Simulation summary

[rev-vdW-DF2] alpha-Hg2MoO4 [C2/c], sheet, 2 layers: electron affinity (EA) = 5.10 eV
[r2SCAN+D3(BJ)] tetragonal PbF4 [I4/mmm], sheet, 3 layers thick: electron affinity (EA) = 8.43 eV
[DFT (LDA)] tetragonal InGaN2(110) slab [I-42d], 6.8 Å thick film: electron affinity (EA) = 4.97 eV
[SCAN] rock-salt RbBr(001) slab [Fm-3m], 10.2 Å thick film: electron affinity (EA) = 1.14 eV
[DFT-PBE] TiSnS4 [Imma], (110) surface, 5.1 Å film: electron affinity (EA) = 5.18 eV
[DFT-PBE] monoclinic Mg2Cd3SeTe4(010) slab [Cm], 9.2 Å thick film: electron affinity (EA) = 3.80 eV
[PBE+D4] NiAs-type MgTe(10-10) slab [P63/mmc], 18.1 Å thick film: electron affinity (EA) = 4.48 eV
[rev-vdW-DF2] monoclinic AlB5N6 [Cm], sheet, 2 layers thick (remark: doubtful): electron affinity (EA) = 3.10 eV
[optB88-vdW] Bi2Br3Cl3, sheet (remark: doubtful): electron affinity (EA) = 4.55 eV
[DFT-PBE] trigonal Cd3S2Se(11-20) slab [P3m1], 6.4 Å thick film: electron affinity (EA) = 4.17 eV
[DFT (LDA)] SiO2, (100) film, with a thickness of about 8 Å: electron affinity (EA) = 1.93 eV
[DFT-PBEsol] monoclinic GeSiN2O(100) slab [P21], 19.2 Å thick film: electron affinity (EA) = 3.86 eV
[DFT-PBE] monoclinic ZrO2 [P21/c], (001) surface, 10.6 Å film: electron affinity (EA) = 3.18 eV; vs observed: ZrO2 (phase not stated): electron affinity 2.07 eV
[HSEsol] WMoTe4, sheet: electron affinity (EA) = 3.69 eV
[DFT-PBE] rhombohedral SnSiGe2(11-20) slab [R3m], 6.3-Å-thick slab passivated with hydrogen: electron affinity (EA) = 3.54 eV
[HSE06@PBE] rock-salt NaF(001) slab, 13.9 Å thick film: electron affinity (EA) = 0.87 eV